We ran r2SCAN+D3(BJ) on PtZrHfS6 (space group P3m1, no. 156) (ε_biax = +2.25% in the (0001) plane) and found that its length of lattice vector a is 3.690 angstrom, its lattice parameter c is 16.65 angstrom, its density is 5.559 g/cc, its mean nearest-neighbour distance is 2.514 angstrom, its minimum distance from Hf to its nearest neighbors is 2.553 angstrom and its maximum first-shell bond length around hafnium is 2.554 angstrom. When Rb2CaMgSb2 (space group P-4m2) is calculated with r²SCAN, the length of lattice vector a is 5.120 angstrom, the lattice parameter c is 8.570 angstrom, the density is 3.539 g/cc and the mean nearest-neighbour distance is 3.316 angstrom. When NbHf2C2 (space group R-3m, no. 166) is calculated with WC, the density of states within about 0.2 eV of the Fermi energy is 0.668 states/eV per atom. When AlCoO3 (space group R-3, no. 148) is calculated with GGA-PBEsol, the lowest zone-center optical phonon frequency (negative if imaginary) is 306.5 cm-1. When SnCd2O4 (space group C2/m, no. 12) is calculated with HSE, the length of lattice vector a is 11.25 angstrom, the b-axis length is 3.283 angstrom, the lattice parameter c is 5.685 angstrom, the density is 7.085 g/cc, the mean nearest-neighbour distance is 2.079 angstrom and the β angle of the conventional unit cell is 114.5 °. We ran SevenNet-l3i5 (machine-learned potential) on V2Os (space group P-3m1) and found that its heat of formation is -0.30 eV per atom. We ran LMBJ on Sn2O3 (space group C2/m, no. 12) (under biaxial strain of +2% in the (001) plane, other dimensions fixed) and found that its theoretical minimum vertical band gap is 2.628 eV. When TaLiNa2S4 (space group P-42m, no. 111) is calculated with EV93 (remark: doubtful), the hole effective mass (harmonic mean over directions) is 4.021 mₑ. We ran r²SCAN on TiSiC2 (space group P-4m2, no. 115) ([110] axis strained by -1.5%, remaining dimensions unchanged) and found that its energy difference ΔE with respect to the unstrained lattice is 2.133 meV per atom and its stress along the uniaxial loading direction (positive for tension) is -3.725 GPa. When PdHfHg (space group P4/nmm, no. 129) is calculated with SevenNet-l3i5 (machine-learned potential), the C44 is 16.52 GPa, the Hill-averaged Poisson ratio is 0.376, the polycrystalline longitudinal sound velocity is 2.786 km s⁻¹, the shear sound speed (polycrystalline) is 1.241 km s⁻¹ and the elastic-constant Debye temperature TD is 153.5 K. When NaInGeO4 (space group I-4) is calculated with GGA-PBEsol (remark: doubtful), the hole effective mass (harmonic mean over directions) is 6.059 mₑ. We ran revTPSS on SC16 GaAs (space group Pa-3, no. 205) (remark: doubtful: it includes the strain energy of another functional's geometry) and found that its E − EZB is 107.0 meV per atom. We ran optB86b-vdW on WGaBiO6 (space group P312, no. 149) and found that its hole effective mass (harmonic mean over directions) is 0.580 mₑ. We ran SCAN on BiZrLaO6 (space group P312, no. 149) and found that its mean atomic volume is 15.2 Å³ per atom. When InZn2AgSe4 (space group I-42m, no. 121) is calculated with TM, the mean atomic volume is 24.8 Å³ per atom. We ran DD-RSH-CAM on In2S2Te (space group Cc) and found that its theoretical bandgap is 2.47 eV.